compound  space group  functional  remark  highest phonon wavenumber at q = 0 (without LO–TO splitting) [cm⁻¹]
HfRu2Sb2  #139  DFT (r2SCAN)  without LO-TO splitting  278